First-principles data

orthorhombic PbCdBr4 (lead cadmium bromide) [P212121], (100) slab by r2SCAN+rVV10 -> surface energy γ 0.2 J/m²
TlLaMgWO6 [P21/m], Cd on La's site by the study of a defect (r2SCAN, against HSE06's band edges) -> defect formation enthalpy at mid-gap EF under the growth conditions most favourable to the defect 0.83 eV
hexagonal Zr4SiC3 [P63/mmc] by r²SCAN -> bulk elastic modulus 186 GPa
beta-NaVO3 [Pnma] by r2SCAN+rVV10 -> density 3.05 g/cm^3, decomposition energy ΔEd (compound minus competing phases) 8 meV per atom, atomization energy per atom 5.43 eV per atom [experimental value: density 2.92 g/cm³ (β, metamunirite, calculated from unit cell, X-ray)]
tetragonal V4N5 (vanadium nitride) [I4/m] by a learned potential, on a structure that the potential relaxed and DFT didn't -> equilibrium volume V0 from ML force field relaxation only (no DFT relaxation) 8.98 Å3/atom, MLIP formation energy (MLIP-relaxed structure, no DFT relaxation) -0.912 eV per atom, MLIP energy above competing phases (MLIP-relaxed structure, no DFT relaxation) 156 meV per atom
tetragonal SrPb4Bi5Cu5O10Se5 [P4/n] by HSE06 -> calculated bandgap 0.9 eV
tau-Ti3Ni20B6 by r²SCAN -> density 8.10 g/cm^3, decomposition energy ΔEd (compound minus competing phases) -20 meV per atom, atomization energy per atom 5.38 eV per atom, total DOS at the Fermi energy 0.72 per eV per atom
hexagonal CoNi5Ge3 (cobalt nickel germanide) [P63/mcm], (10-10) slab by r²SCAN -> work function Φ 4.8 eV